crystal; symmetry; system; method; binding energy of the lowest singlet exciton by the Bethe-Salpeter equation [eV]; separation of the first bright exciton from the lowest singlet [meV]; separation of the lowest singlet from the first that isn't dark [meV]; total oscillator strength of the first bright exciton [per nm³]; best-polarised oscillator strength of the first bright exciton [per nm³]; height of the lowest singlet exciton above the lowest triplet [meV]
BiHfTi2O8; P-42m, #111; gap: G0W0; the Bethe-Salpeter equation (on r2SCAN's bands); 0.384; 0.000; 0.000; 0.59; 0.9; 75.9